First-principles data

| Crystal | Symmetry | measured | Method | Result |
|---|---|---|---|---|
| orthorhombic KAlF<sub>4</sub> | Cmcm | - | r2SCAN meta-GGA | high-frequency relative permittivity 1.88; lowest optical phonon frequency at Γ 77 1/cm; frequency of the highest optical mode at the Γ point (LO–TO splitting included) 788 1/cm |
| Cs2Na3(CN2)2(N3) | Fmm2 | - | r2SCAN meta-GGA | high-frequency relative permittivity 2.86; wavenumber of the softest optical phonon 49 1/cm; frequency of the highest optical mode at the Γ point (LO–TO splitting included) 2179 1/cm; frequency of Na vibrating in phase with its periodic images 159 1/cm |
| orthorhombic RbNaSiO<sub>3</sub> | Pna2<sub>1</sub> | - | r2SCAN meta-GGA | high-frequency relative permittivity 2.55; lowest optical phonon frequency at Γ 61 1/cm; frequency of the highest optical mode at the Γ point (LO–TO splitting included) 1086 1/cm; mean polar phonon frequency 148 1/cm |
| orthorhombic LaPS | Pnma | - | r2SCAN meta-GGA | high-frequency relative permittivity 9.32 |
| tetragonal Sr<sub>2</sub>GaTaO<sub>6</sub> | I4/m | - | r2SCAN meta-GGA | high-frequency relative permittivity 4.17; lowest optical phonon frequency at Γ 18 1/cm; frequency of the highest optical mode at the Γ point (LO–TO splitting included) 854 1/cm |
| tetragonal NaTlAl<sub>2</sub>Te<sub>4</sub> | I422 | - | r2SCAN meta-GGA | high-frequency relative permittivity 8.25 |
| monoclinic CdAsS<sub>3</sub> | C2/m | - | r2SCAN meta-GGA | high-frequency relative permittivity 6.14 |
| monoclinic Cd<sub>2</sub>Ti<sub>3</sub>O<sub>8</sub> | C2/m | - | r2SCAN meta-GGA | high-frequency relative permittivity 5.06; lowest optical phonon frequency at Γ 72 1/cm; frequency of the highest optical mode at the Γ point (LO–TO splitting included) 733 1/cm; mean polar phonon frequency 190 1/cm |
| triclinic TiNbO<sub>3</sub>N | P-1 | - | r2SCAN meta-GGA | high-frequency relative permittivity 8.15; lowest optical phonon frequency at Γ 141 1/cm; frequency of the highest optical mode at the Γ point (LO–TO splitting included) 816 1/cm; wavenumber of the lowest infrared-active vibration 205 1/cm; birefringence in the static limit 1.21 |
| orthorhombic Rb<sub>2</sub>C<sub>2</sub>O<sub>4</sub> | Pbam | - | HSE06 hybrid DFT | high-frequency relative permittivity 2.29; lowest optical phonon frequency at Γ 34 1/cm; frequency of the highest optical mode at the Γ point (LO–TO splitting included) 1760 1/cm |
| cubic LaCl<sub>3</sub> | Pm-3m | LaCl3 (hexagonal, P63/m): electronic permittivity = 3.71 (single crystal, in the basal plane, IR reststrahlen reflection fit) | r2SCAN meta-GGA | high-frequency relative permittivity 3.84 |
| Mo3Te2O15 | Cc | - | r2SCAN meta-GGA | high-frequency relative permittivity 5.41; wavenumber of the softest optical phonon 57 1/cm; frequency of the highest optical mode at the Γ point (LO–TO splitting included) 1026 1/cm; largest principal value of Z*(Mo) 8.17 e; maximum principal refractive index n<sub>max</sub> 2.47 |